First-principles data

heavily doped SiGe (F-43m) with 3.12% substitution of Si by Se ([Se] = 7.3×10²⁰ cm⁻³) (ordered alloy, periodic array of neutral dopants, at the undoped r2SCAN lattice, a competing form, site symmetry 3m) was studied in DFT (r2SCAN) (remark: not checked against measurements), where its energy relative to the preferred form with site symmetry -43m equals 0.45 eV, its mean nearest-neighbor distance of Se equals 2.656 Å, its shortest nearest-neighbor distance of Se equals 2.478 Å, its longest nearest-neighbor distance of Se equals 3.190 Å and its displacement of Se from the lattice site equals 1.02 Å.